compound, symmetry, method, result
C8H5NO8U, "C2/c, monoclinic", r²SCAN+rVV10, modulus of rigidity (G) 12.5 GPa; elastic modulus (E) 32.7 GPa; Poisson ratio 0.31; calculated density 3.14 g cm⁻³; K 18.1 GPa; universal anisotropy 11
C15H11BrF3NO2S, P21, r²SCAN+rVV10, m_e* along a 2.4 m0; electron mass parallel to the b-axis 5.4 m0
RuAs4, "P21/c, monoclinic", r2SCAN, first-neighbor distance r(As–As) 2.41 Å; first-neighbor distance r(Ru–As) 2.49 Å
C24H16N2, "P-1, triclinic", r²SCAN+rVV10, formation energy from the elements 0.08 eV atom⁻¹